Calculated properties

According to r²SCAN, a Si dangling bond with two Si back bonds and one O back bond near the Si(001)/Al2O3 interface after H addition (distance from interface 1 0.6 Å, within Si, upper (001) face adjoining Al2O3) (remark: one site in one model; a lower structure may be missing; the same calculation in HSE06 missed its lab check) has a binding energy Eb (> 0 if bound) with respect to the H interstitial 7.9 Å deep in Si, for EF at the Si VBM of 1.85 eV, an Eb (relative to H_i at 7.9 Å depth in Si, EF = EV + Eg/2 of Si, positive if bound) of 2.56 eV and a BE vs. interstitial H at depth 7.9 Å in Si (EF at Si CB edge, positive = bound) of 2.44 eV.